HSE06-D3//r²SCAN+rVV10 run on thiophene adsorbed on bare monoclinic HfO2(-111), coverage 0.76 per nm², intact (remark: not checked against measurements) finished: adsorption energy (negative if bound) = -1.18 eV
PBEsol on rescaled r²SCAN geometries run on nickel monosilicide (NiSi) (space group Pnma, no. 62), freestanding 1.11 nm (001) film, slab of 16 atomic layers cleaved to leave Si 0.59 Å above the underlying Ni plane on each face (remark: not checked against measurements) finished: excess energy over the bulk crystal (0 K) = 0.285 eV/atom, excess energy per nominal surface area (0 K) = 2.15 J/m²
HSE06 (partly with r²SCAN force constants) + T-matrix and Boltzmann transport run on IGZO (ZnInGaO₄) (space group R3m, no. 160), B substituting for Ga (BGa), ordered structure, charge state +2, off-center B, free-carrier scattering neglected, directionally averaged (remark: the same calculation in r2SCAN missed its lab check on dopants that give free carriers; the defect's scattering is probably a little low; the real, disordered material conducts heat much less well) finished: lattice thermal conductivity at 300 K (1e17 defects/cm³) = 25.4 W/(m K), lattice thermal conductivity at 300 K (1e18 defects/cm³) = 25.2 W/(m K), lattice thermal conductivity at 300 K (1e19 defects/cm³) = 23.3 W/(m K), lattice thermal conductivity at 300 K (1e20 defects/cm³) = 16.0 W/(m K), lattice thermal conductivity at 300 K (1e21 defects/cm³) = 7.13 W/(m K)
rev-vdW-DF2 run on atomic N on C-precovered Rh(111) (4.0 C/nm²), 1.01 nm² of surface per periodic cell (remark: this method missed its lab check on clean surfaces) finished: formation energy (against NH3(g) and H2(g)) = 0.84 eV, change in adsorption energy from the clean surface (positive if weaker) = 0.49 eV
optB88-vdW//r²SCAN+rVV10 run on clean Cu(111), 1,2,4-triazole adsorbed, cell footprint 0.88 nm² (remark: not checked against measurements) finished: molecular adsorption energy (negative if bound) = -0.80 eV
r²SCAN+rVV10 run on O-covered Ir(111) (0.25 ML, fcc sites, 2×2), surface Ir atom (bonded to O and 9 Ir, and to N of the adsorbate; 1.1 Å below the adsorbate-free surface's top heavy atom; one of 2 alike) beside adsorbed atomic N, adsorbate coverage of 0.98 per nm² finished: bond length Ir-O = 2.07 Å, shortest bond length Ir-Ir = 2.61 Å, longest bond length Ir-Ir = 2.89 Å, bond length Ir-N (to the adsorbate) = 1.99 Å
HSE06 on r²SCAN+rVV10 geometries run on a free-standing (011) film of 3 cation layers cut from polar orthorhombic (Pca21) Hf0.5Zr0.5O2, polar axis c, Hf and Zr in alternate planes, bare, faces named by its polarization as cut (remark: not checked against measurements; the film left that phase as it relaxed, and what it became depends on the search) finished: excess energy per surface area (mean of both faces, relative to the crystal) = 1.340 J/m², energy relative to the bulk monoclinic (P21/c) phase = 1111.8 meV per cation, vacuum level at the polarization's positive face minus that at its negative face = -1.53 eV
harmonic transition-state theory on optB88-vdW//rev-vdW-DF2 run on reaction Mo(CH2CHCH2)Cp(CO)2* → Mo(cyclo[CCHCHCHCH])(CH2CHCH2)(CO)2* + H* on Mo(110) precovered with 1.7 CH2CHCH2 per nm², 1.75 nm² of surface per periodic cell (remark: the same calculation in rev-vdW-DF2 missed its lab check on clean surfaces' barriers; may be too fast, as any rise to the separated fragments isn't counted) finished: log10 of the reaction probability per collision from the gas (300 °C, if the layer doesn't block it) = 0.0
CCSD(T)//ωB97X-D3(BJ) run on the gas-phase dissociative ionization e⁻ + Al(allyl)2 → Al(allyl) + allyl⁺ + 2 e⁻ (remark: not checked against measurements) finished: thermochemical threshold energy at 0 K = 9.26 eV
r²SCAN+rVV10 run on Ga(iPr)3 adsorbed on α-cristobalite SiO2(101) with 4.9 single silanols per nm², molecular adsorbate, areal density 0.61 nm⁻² finished: net Bader charge on the adsorbate = -0.01 e, vacuum level shift on adsorption = 0.14 eV
optB88-vdW//rev-vdW-DF2 run on CHCHC* dissociation to CHC* + CH* on Si-terminated WSi₂(112) (tetragonal phase) (remark: the same calculation in rev-vdW-DF2 missed its lab check; a much lower path may exist) finished: activation barrier from the adsorbed reactant = 2.32 eV
DFT-HSE06 run on LiC6 (space group P6/mmm) (remark: not checked against measurements) finished: ballistic conductance per area (across the (0001) plane) = 0.317 ×10¹⁵ S/m², ballistic conductance per area (across the (10-10) plane) = 0.704 ×10¹⁵ S/m², ballistic conductance per area (across the (11-20) plane) = 0.694 ×10¹⁵ S/m², ballistic conductance per area (across the (10-11) plane) = 0.537 ×10¹⁵ S/m², ballistic conductance per area (mean over all planes) = 0.588 ×10¹⁵ S/m²
DFT-r2SCAN run on beta-trisilicon tetranitride, pair made of a vacant N site and H in an interstitial position (Va_N–Hᵢ), q = +2, N site (3 × Si, 1.73 Å) finished: Bader charge of Si (mean over 2 atoms 1.8 Å from the defect's centre) = 2.95 e, Bader charge of Si (one atom 2.5 Å from the defect's centre) = 2.96 e, Bader charge of N (one atom 2.7 Å from the defect's centre) = -2.30 e, Bader charge of N (mean over 7 atoms 2.8 Å from the defect's centre) = -2.30 e, Bader charge of N (mean over 3 atoms 3.0 Å from the defect's centre) = -2.30 e, Bader charge of Si (one atom 3.3 Å from the defect's centre) = 3.09 e
r²SCAN on r²SCAN+rVV10 geometries run on V-substituted 2H-MoS₂ (P63/mmc, 2% of Mo replaced, N_V = 3.7×10²⁰ cm⁻³), non-SOC calculation, bulk layered phase, ordered array of charge-neutral dopants, undoped lattice constants from r2SCAN+rVV10 (remark: the same calculation in HSE06 missed its lab check) finished: computed change in the band gap on doping (between the host-like band edges) = -0.028 eV
binary-encounter-Bethe (BEB) theory on Hartree-Fock orbitals with an ωB97M-V threshold run on gaseous TaF4(NHtBu), name: (tert-butylamido)tetrafluorotantalum (remark: not checked against measurements; Hartree-Fock's electronic state may differ from DFT's) finished: total electron-impact ionization cross section at 100 eV = 18.3 Å², total electron-impact ionization cross section at 200 eV = 15.8 Å², total electron-impact ionization cross section at 500 eV = 9.93 Å², total electron-impact ionization cross section at 1000 eV = 6.20 Å²
DFT-HSE06 run on H2O impurity (one molecule, intact or as two OH) in amorphous 3:1:2 In-Ga-Zn oxide (remark: a learned potential made the glass; not checked against measurements, and a related check on crystals missed) finished: standard deviation over sites beside voids of the energy as two hydroxyls less that as the whole molecule = 0.46 eV
DFT-HSE06 run on rutile germanium oxide, vacant Ge site (VGe), charge -1, spin 1/2, about Cs symmetry, nucleus: O with 1 O at 1.33 Å, part of the defect and with the most spin (remark: the state is in doubt) finished: net p spin on the atom (in its PAW sphere) = 0.653 electrons
DFT-HSE06 run on O vacancy close to the Si(001)/Si₄O₅N₂ interface, 1.5 Å into the amorphous Si₄O₅N₂ from interface 1, site bonded to 2 Si, EF at the VBM of Si, vs. O₂ molecules (remark: one site in one model; not checked against measurements) finished: formation energy (charge 0) = 5.21 eV
DFT-r2SCAN run on N_O defect in a-In-Ga-Zn-O with a cation ratio of In:Ga:Zn = 1:2:1, charge +1, as N bonded to an O, with O bonded to Ga at 1.88 Å, Zn at 2.08 Å, and N bonded to Zn at 1.96 Å, Ga at 1.96 Å, In at 2.38 Å (remark: a learned potential made the glass) finished: O-N bond length = 1.545 Å, highest harmonic wavenumber of the defect's atoms, with the host held = 751 cm-1, Bader charge of that O = -0.94 e, Bader charge of that N = -0.88 e
DFT-r2SCAN run on diamond-structure Ge (Fd-3m) in which P replaces 1.85% of the atoms (N_P = 8.1×10²⁰ cm⁻³), periodic array of neutral dopants, at the undoped r2SCAN lattice, conduction band edge taken at L (remark: the same calculation in HSE06 missed its lab check) finished: change from spin-orbit coupling in the optical effective mass (undoped host with as many electrons in rigid bands) = 0.0 %
r²SCAN+rVV10 run on individual Li atom on a free-standing 1H-WS₂ monolayer in which O occupies one S site of the upper S plane, at the top of the penetration barrier finished: height above the sheet's mid-plane = -0.15 Å, Bader charge of Li = 0.80 e, Hirshfeld moment of Li = 0.03 μB, net spin moment = 1 μB, shortest Li-O distance = 2.02 Å, shortest Li-W distance = 2.13 Å
DFT-HSE06 run on LiLaGe₂ (space group Pnma, no. 62), at the r2SCAN equilibrium geometry, lattice constants ordered b < a < c finished: product ρλ of resistivity and mean free path (constant mean free path, along a) = 55.3 ×10⁻¹⁶ Ω m², product ρλ of resistivity and mean free path (constant mean free path, along b) = 32.0 ×10⁻¹⁶ Ω m², product ρλ of resistivity and mean free path (constant mean free path, along c) = 76.1 ×10⁻¹⁶ Ω m², product ρλ of resistivity and mean free path (constant mean free path, from the conductivity's mean over directions) = 48.0 ×10⁻¹⁶ Ω m²
HSE06 on r²SCAN geometries run on carborundum (SiC) (space group F4̄3m, no. 216), (110) antiphase boundary, after in-plane rigid-body translation from the ideal structure, 3% compressive strain normal to the plane, including work against the constant stress (remark: not checked against measurements) finished: fault energy = 2317 mJ/m²
LAK on r²SCAN geometries run on amorphous In-Ga-Zn oxide (In:Ga:Zn = 2:1:1), O atom (bonded to 3 In; 3.94 Å from the defect) at an O vacancy (charge 0; the missing O was bonded to 4 In; nearest metals In at 1.7 Å, In at 1.9 Å, In at 2.4 Å, In at 2.7 Å and In at 3.6 Å) (remark: such values missed their lab check; a learned potential made the glass) finished: quadrupole coupling C_Q of ¹⁷O = -4.81 MHz
LAK + Boltzmann transport run on hcp Ru(10-10) with an ordered adlayer of one H atom per primitive surface cell, cut with its top layer 0.78 Å above the next, primitive surface cell (remark: the same calculation in r2SCAN missed its lab check; the layer's order was imposed; the layer has no moiré or disorder to scatter from) finished: diffuseness 1 - p of electron scattering (share of drift momentum lost, 0 if specular) = 0.366, added resistivity times thickness per surface of a thick film (averaged over current directions) = 2.47 μΩ cm nm, added resistivity times thickness per surface of a thick film (current along [1-210]) = 2.78 μΩ cm nm, added resistivity times thickness per surface of a thick film (current along [0001]) = 2.17 μΩ cm nm
transition-state theory on rev-vdW-DF2//r²SCAN+rVV10 run on clean W(110), reaction [C5H7O2]* + Mo(MeCp)(CO)2(NO) → [C5H7O2]Mo(MeCp)(CO)(NO)* + CO (Mo(MeCp)(CO)2(NO) = dicarbonyl(methylcyclopentadienyl)(nitrosyl)molybdenum) at a full inhibitor layer of acetylacetone (enol) (bound by Hacac → C5H7O2* + ½ H2; 2.7 per nm²), surface cell area 1.48 nm², p = 10 Pa (remark: not checked against measurements; a spectator ligand has slipped on or left its metal; an unconfirmed saddle; with estimated vibrations) finished: log10 of the rate constant of the reaction from the adsorbed state in s⁻¹ (250 °C) = -15.6
ωB97M-V/SMD//B3LYP-D4 run on aqueous-phase reaction of HF, aided by H₃O⁺, with the silicon nitride model compound Si(NH₂)₃-NHSi(OH)₃ to break the Si–N bond, extra explicit H2O: 3, etchant: 1 mol/L, preassociated, mechanism: associative (remark: this method missed its lab check; in ωB97M-V/SMD it lies below a neighboring minimum, so is no barrier from that side) finished: Gibbs energy of the third transition state relative to the separated reactants (H transfer, 25 °C) = -81.6 kJ/mol, Gibbs energy of the fourth transition state relative to the separated reactants (H transfer, 25 °C) = -95.9 kJ/mol, Gibbs energy of the seventh transition state relative to the separated reactants (H transfer, 25 °C) = -135.7 kJ/mol
scalar-relativistic r²SCAN run on an isolated pair of neutral Na and Al atoms, lowest electronic state found finished: energy of the next electron configuration found above the lowest (2 Å apart) = 0.01 eV, energy of the next electron configuration found above the lowest (2.2 Å apart) = 0.29 eV, energy of the next electron configuration found above the lowest (2.4 Å apart) = 0.51 eV, energy of the next electron configuration found above the lowest (2.6 Å apart) = 0.35 eV
DFT-HSE06 run on beta-Ga2O3 (space group C2/m), Cu on Ga's site, charge +1, spin 3/2, on the Ga site with 6 O at a mean 2.00 Å, about Cs symmetry, nucleus: Ga with 4 O at 1.81 to 1.93 Å, 3.48 Å from the atom with the most spin, mean of 2 alike (remark: the isotropic part lacks core polarization) finished: principal ⁶⁹Ga hyperfine value (smallest in size) = -19.0 MHz, principal ⁶⁹Ga hyperfine value (middle in size) = -19.6 MHz, principal ⁶⁹Ga hyperfine value (largest in size) = -19.9 MHz
r²SCAN + T-matrix and Boltzmann transport run on cubic diamond (carbon), Cr substitutional (CrC), charge q = 0, 2S = 2, n_def = 1×10²⁰ cm⁻³ (remark: this method missed its lab check; leaves out scattering by the defect's spin or reorientation) finished: mean phonon-defect scattering rate from the force-constant change alone (4 THz) = 0.44 ns⁻¹, mean phonon-defect scattering rate from the force-constant change alone (6 THz) = 2.5 ns⁻¹, mean phonon-defect scattering rate from the force-constant change alone (8 THz) = 10 ns⁻¹, mean phonon-defect scattering rate from the force-constant change alone (12 THz) = 270 ns⁻¹, mean phonon-defect scattering rate from the force-constant change alone (16 THz) = 170 ns⁻¹, mean phonon-defect scattering rate from the force-constant change alone (24 THz) = 110 ns⁻¹
HSE06 on r²SCAN+rVV10 geometries run on Al–Sc co-doped polar o-phase HfO₂ (Pca2_1) with Al on 3.12% and Sc on 3.12% of cation sites, compensated by vacancies on 1.56% of O sites, fully relaxed at zero stress, one Hf₃₀AlScO₆₃ special quasirandom structure, uniform switching path that exchanges the polar and spacer layers (remark: not checked against measurements; may be too low, as this method's own top may lie elsewhere; another path to the same state is lower) finished: switching barrier = 43.9 meV per formula unit
ωB97X-D3(BJ) run on gas-phase silyl group transfer between NbCl₅ and SiH₂Cl₂ producing Nb(SiHCl₂)Cl₄ and HCl finished: Nb-Cl distance (reacting bond in the first reactant) = 2.30 Å, Nb-Cl Mayer bond order (reacting bond in the first reactant) = 1.13, Hirshfeld charge on the Nb in the first reactant = 0.74 e, H-Si distance (reacting bond in the second reactant) = 1.47 Å, H-Si Mayer bond order (reacting bond in the second reactant) = 0.94